crystal  case  method  quadrupole coupling eQVzz/h of ¹¹B [MHz]  net spin on the atom (in its Voronoi cell) [electrons]
c-BN  complex of a B vacancy and the H interstitial (V_B–Hᵢ), charge 0, spin 1, about C3v symmetry, nucleus: B with 4 N at 1.53 to 1.58 Å, 1.53 Å from the atom with the most spin, mean of 6 alike  r2SCAN on HSE06 geometries  -0.37  -0.004